Task: estimate the hybrid DFT (HSE06) result for SrAg4Zn (P-6m2) (+1% biaxial strain in the (0001) plane).
Answer: atomic volume 22.1 Å3/atom

Q: What does Hartree-Fock give for Na4Y2ScInS8 (C2/m) (+3% (100) biaxial strain)?
A: The photon energy at which the absorption coefficient reaches 10 μm⁻¹ is 9.599 eV, the reflectance R at λ = 589 nm is 8.017 %, the refractive index at a wavelength of 589 nm is 1.790, the extinction coefficient κ (λ = 589 nm) is 0.000, the refractive index at a wavelength of 193 nm is 1.955 and the extinction coefficient κ (λ = 193 nm) is 0.000.

Task: estimate the DFT (r2SCAN) result for Be2ZnCd2SSe4 (Cm) (P1 order with 50% unlike pairs).
Answer: total energy minus that of the Cm configuration in which 42% of pairs are unlike 5.620 meV/atom

Experimentally, MnO (R-3m) has an ordered moment of 4.7 μB (NaCl type, rhombohedrally distorted, for Mn).
Q: What does LDA+U give for MnO (R-3m)?
A: The maximum local spin moment is 4.523 μB.

Task: estimate the hybrid DFT (HSE06) result for MgSc5Ni3Au3 (Imm2).
Answer: calculated energy gap 0.00 eV

Task: estimate the BEEF-vdW result for TiPtNiMg (F-43m).
Answer: DOS within ~0.2 eV of E_F 0.840 states/eV per atom and Fermi velocity averaged over the Fermi surface 3.524 10⁵ m/s

Q: What does rVV10 give for C2N2O6S2 (C2/c) (under 1.5 GPa) (remark: without LO-TO splitting)?
A: The maximum zone-center phonon frequency (no LO-TO splitting) is 1630 1/cm.

Q: What does DFT (r2SCAN) give for Mn2RhAuSb2 (P-4m2)?
A: The net spin moment is 1.39 μB/atom.